Calculated properties

Q: What does the Bethe-Salpeter equation (on r2SCAN's bands, from G0W0's gap) give for lithium hexafluoroarsenate in R-3 (gap: G0W0)?
A: The calculated first bright exciton energy (based on the G0W0 gap) is 8.92 eV.

Task: estimate the the Bethe-Salpeter equation (on r2SCAN's bands, from G0W0's gap) result for KAgV2O6 in C2/c.
Answer: calculated first bright exciton energy (based on the G0W0 gap) 2.70 eV

Task: estimate the the Bethe-Salpeter equation (on r2SCAN's bands, from G0W0's gap) result for vacancy-ordered double perovskite potassium hexachlorotitanate (gap: G0W0).
Answer: calculated first bright exciton energy (based on the G0W0 gap) 3.39 eV

Task: estimate the the Bethe-Salpeter equation (on r2SCAN's bands, from G0W0's gap) result for Cs2TiGe3O9 in P-6c2 (gap: G0W0).
Answer: calculated first bright exciton energy (based on the G0W0 gap) 4.11 eV

Q: What does the Bethe-Salpeter equation (on r2SCAN's bands, from G0W0's gap) give for KAlAs2O7 in P-1?
A: The calculated first bright exciton energy (based on the G0W0 gap) is 6.22 eV.

Q: What does the Bethe-Salpeter equation (on r2SCAN's bands, from G0W0's gap) give for trifluorosilanol in C2221 (gap: G0W0)?
A: The calculated first bright exciton energy (based on the G0W0 gap) is 10.31 eV.

Task: estimate the the Bethe-Salpeter equation (on r2SCAN's bands, from G0W0's gap) result for K2(ClF4)(HF2) in P-1 (gap: G0W0).
Answer: calculated first bright exciton energy (based on the G0W0 gap) 6.71 eV

Task: estimate the the Bethe-Salpeter equation (on r2SCAN's bands, from G0W0's gap) result for phosphorus pentoxide in Fdd2 (gap: G0W0).
Answer: calculated first bright exciton energy (based on the G0W0 gap) 8.39 eV